Task: estimate the GGA-PBEsol result for the band of the bend of OH bonded to Hf and Si (one mode per cell) at the reacting site after the step Ge-O-H* + HfCl4 → Ge-O-HfCl3* + HCl (earlier: GeCl4 binds at O-H and loses Cl as HCl, then H2O replaces the grafted group's Cl with OH, releasing HCl (three times)) on hydroxylated α-cristobalite SiO<sub>2</sub>(101) (single silanols, 4.9 OH/nm²) (cell covering 1.6 square nanometres) (remark: such values missed their lab check in r2SCAN+rVV10; the product may have lower forms).
Answer: harmonic wavenumber 1257 cm-1